First-principles data

With PBEsol, we obtain for the (100) surface of CrB-type CaSi (space group Cmcm) (9.0 Å film) a surface formation energy of 1.11 J m⁻².
Calculations on CuO(101) surface (space group P4$_{2}$/mmc, tetragonal) (thickness t = 10.1 Å) with LDA+U (remark: doubtful: it includes the strain energy of another functional's geometry) yield a surface formation energy of 1.18 J m⁻².
Calculations on the (100) surface of RuB2 (space group Pmmn) (5.7 Å film) with PBEsol yield a surface formation energy of 2.88 J m⁻².
With PBEsol, we obtain for CsCl-type AlRh(110) surface (thickness t = 10.6 Å) (remark: doubtful: it includes the strain energy of another functional's geometry) a surface formation energy of 2.10 J m⁻².
Calculations on the (100) surface of Ti2GeSi3 (space group C2) (6.4 Å film) with r2SCAN yield a surface formation energy of 1.84 J m⁻².
With PBE, we obtain for SZn(11-20) surface (space group R3m, rhombohedral) (thickness t = 9.6 Å) a surface formation energy of 0.39 J m⁻².
Calculations on Fe$_{4}$Ni(010) surface (space group Fmmm, orthorhombic) (thickness t = 3.9 Å) with PBEsol yield a surface formation energy of 2.64 J m⁻².
With r2SCAN, we obtain for ordered AlP$_{0.2}$As$_{0.8}$(100) surface (space group Imm2, orthorhombic) (thickness t = 8.0 Å) (remark: doubtful: it includes the strain energy of another functional's geometry) a surface formation energy of 0.89 J m⁻².
With PBEsol, we obtain for Al$_{3}$NiRu$_{2}$(100) surface (space group Cmmm, orthorhombic) (thickness t = 8.2 Å) a surface formation energy of 2.52 J m⁻².
With PBE, we obtain for Co$_{2}$RhRu(110) surface (space group P4/mmm, tetragonal) (thickness t = 3.7 Å) a surface formation energy of 2.44 J m⁻².
Experiment gives GaP (F-43m) a surface energy of 0.94 J/m² ((110) face, fracture energy, fracture experiments). With rSCAN, we obtain for wurtzite GaP(11-20) surface (thickness t = 7.7 Å) (remark: doubtful: it includes the strain energy of another functional's geometry) a surface formation energy of 0.79 J m⁻².
Calculations on t-HfO$_{2}$(100) surface (thickness t = 8.8 Å) with PBE (remark: doubtful: it includes the strain energy of another functional's geometry) yield a surface formation energy of 1.61 J m⁻².